DFT results

[RPBE on rescaled r2SCAN geometries] trigonal Ta2N (P-3m1), isolated 0.44 nm thick (10-10) slab, 5-layer slab, Ta-terminated on both sides, outermost Ta–Ta interlayer spacing 0.89 Å before relaxation (remark: not checked against measurements): excess energy with respect to bulk at 0 K with metallic tantalum as the reference for surplus atoms = 0.959 eV/atom, excess energy normalised by nominal surface area (T = 0 K, extra atoms referred to tantalum metal) = 2.51 J m-2
[optB88-vdW//rev-vdW-DF2] an adlayer of NH on Al/Cu-terminated η2-CuAl(001) (axes b < c < a), 1.23 nm² cell (remark: not checked against measurements; the surface itself rearranges; lies above a mixture of thinner and denser layers in rev-vdW-DF2): average formation energy per adsorbed species at 2.4 per square nanometre, relative to NH3 and H2 in the gas phase = -0.58 eV, average formation energy per adsorbed species at 4.1 per square nanometre, relative to NH3 and H2 in the gas phase = -0.70 eV, average formation energy per adsorbed species at 6.5 per square nanometre, relative to NH3 and H2 in the gas phase = -0.80 eV
[HSE06] Si-I, O at an interstitial site adjacent to a substitutional Au dopant, net magnetization 0 μB (q = +1), 1 μB (q = 0) (remark: such values missed their lab check): Franck–Condon energy EFC in final charge state +1, from the ground-state geometry of initial charge state 0 = 0.10 eV, Huang–Rhys S of the final charge state +1 after a vertical transition at the geometry of charge state 0 = 5.1, effective phonon energy at charge +1, +1/0 configuration coordinate = 19 meV, Franck–Condon energy EFC in final charge state 0, from the ground-state geometry of initial charge state +1 = 0.10 eV, Huang–Rhys S of the final charge state 0 after a vertical transition at the geometry of charge state +1 = 5.2, effective phonon energy at charge 0, +1/0 configuration coordinate = 20 meV
[r2SCAN ΔSCF] monoclinic HfO2 (P21/c), Te on O's site, charge +2, on the O site with 3 Hf at 2.04 to 2.14 Å, atom: Hf with 6 O at 2.02 to 2.44 Å and 1 Te at 2.60 Å, 2.5 Å from the defect (remark: such values missed their lab check, which had only other elements; the frozen core may make Hf's shifts 10 to 20% too large; less sure, as charge may have moved towards the hole): binding-energy shift of the Hf 4f photoemission peak from its position in the defect-free material = 0.05 eV, final-state contribution to the Hf 4f core-level shift relative to the perfect crystal = -0.31 eV